Calculated properties

HSE12 run on BaS2 in I4/mcm, on the lattice of SrS2 finished: theoretical lowest direct band-gap energy E_dir = 3.003 eV
r2SCAN50 run on rhombohedral ordered Mg0.8Zn0.2S in #166 finished: theoretical electronic band gap = 5.58 eV
SCAN run on MoVSe4 in P-6m2, on the lattice of MoVS4 finished: theoretical electronic band gap = 0.00 eV
OFR2 run on rhombohedral In2Ag in #166 finished: density of states within about 0.2 eV of the Fermi energy = 0.399 states/eV per atom, avg. Fermi velocity v_F = 11.08 10⁵ m/s
r2SCAN meta-GGA run on trigonal AlGa2P2As in #164 finished: compression modulus = 95 GPa
OFR2 run on rhombohedral CuLaO3 in #167 finished: theoretical electronic band gap = 0.00 eV
r2SCAN meta-GGA run on triclinic HfAu2BaSe3S in #1 finished: heat of formation = -1.19 eV/atom
HSE06 hybrid DFT run on cubic GaTaF6 in #225 finished: theoretical electronic band gap = 5.71 eV
r2SCAN meta-GGA run on triclinic Sn2Ti2TeS3Se4 in #1 finished: electron effective mass m* = 0.63 m_e
DSH run on tetragonal tungsten(VI) oxide in #130, -1.5% uniaxial strain along [110] finished: theoretical lowest direct band-gap energy E_dir = 3.101 eV; vs experiment: unstrained WO3 (P21/c): smallest direct gap 3.5 eV (direct optical gap, photoelectrochemical)
r2SCAN meta-GGA run on rhombohedral Al7P5Sb2 in #160 finished: wavenumber of the lowest-lying optical phonon at the Brillouin zone centre (negative if imaginary) = 39.08 cm-1
MACE-MPA-0 (machine-learned potential) run on orthorhombic AuBO2 in #69 finished: V/N = 14.5 Å3/atom